Computed values

Task: estimate the WC result for Au₂Cd₂La [I4/mmm] (in the LaAu₂Zn₂ lattice).
Answer: average DOS within approximately ±0.2 eV of the Fermi level 0.578 states/eV per atom

Q: What does DFT (LDA) give for LaGa2Si2 [P-3m1]?
A: The average DOS within approximately ±0.2 eV of the Fermi level is 0.412 states/eV per atom.

Q: What does DFT-PBEsol give for Cu₄MgTa [F4̄3m] ((001) plane strained biaxially by +1.5%, remaining dimensions unchanged)?
A: The average DOS within approximately ±0.2 eV of the Fermi level is 0.722 states/eV per atom, the strain energy is 5.831 meV per atom and the ⟨σ∥⟩ (tension positive) is 4.635 GPa.

Q: What does LDA (VWN) give for CdNi₅P [P4/mmm]?
A: The average DOS within approximately ±0.2 eV of the Fermi level is 0.801 states/eV per atom.

Task: estimate the vdW-DF3-opt2 result for CuRu₅W₂ [Amm2].
Answer: average DOS within approximately ±0.2 eV of the Fermi level 0.810 states/eV per atom

Q: What does DFT-r2SCAN give for ordered SnSe₀.₅Te₀.₅ [P4/mmm] (in the Ge₂SeTe lattice)?
A: The average DOS within approximately ±0.2 eV of the Fermi level is 0.118 states/eV per atom.

Task: estimate the DFT-r2SCAN result for AsCa [P6₃/mmc] (NiAs-type starting geometry).
Answer: average DOS within approximately ±0.2 eV of the Fermi level 0.751 states/eV per atom, mean Fermi velocity ⟨vF⟩ 4.703 10⁵ m/s and E − E(P6̄2m) 337.9 meV per atom

Q: What does DFT-r2SCAN give for half-Heusler ErNiSb [F-43m]?
A: The average DOS within approximately ±0.2 eV of the Fermi level is 1.986 states/eV per atom, the mean Fermi velocity ⟨vF⟩ is 0.163 10⁵ m/s, the degree of spin polarisation around EF is -99.22 % and the maximum atom-resolved spin moment is 2.946 μ_B.

Q: What does vdW-DF-cx give for B₂V₃ [P4/mbm] ((001) plane strained biaxially by +0.8%)?
A: The average DOS within approximately ±0.2 eV of the Fermi level is 0.391 states/eV per atom.

Q: What does MS2 give for NbS₂Se₄Sn₂ [P3m1] ((0001) plane strained biaxially by -2.4%)?
A: The average DOS within approximately ±0.2 eV of the Fermi level is 0.504 states/eV per atom.

Q: What does DFT-PBEsol give for CrNb₅ [Cmmm] ((001) plane strained biaxially by -1%)?
A: The average DOS within approximately ±0.2 eV of the Fermi level is 1.244 states/eV per atom, the strain energy is 2.810 meV per atom and the ⟨σ∥⟩ (tension positive) is -2.732 GPa.

Q: What does DFT-r2SCAN give for SnTi₂ [P6₃/mmc] (remark: doubtful: the average over energy may be far from the value at the Fermi level itself, and can even change the other way)?
A: The average DOS within approximately ±0.2 eV of the Fermi level is 0.472 states/eV per atom.